Simulation summary

| crystal | symmetry | case | theory | result |
|---|---|---|---|---|
| monoclinic Sn4Ge4Se5Te3 | Pm, #6 | nanosheet, 1-layer slab | r2SCAN+rVV10 | heat of formation -0.2 eV per atom |
| La3Ag2Al4 | - | (001) film, about 8 Å thick (on the ordered crystal's own axes) | DFT (LDA) | density of states within about 0.2 eV of the Fermi energy 0.551 states/eV per atom |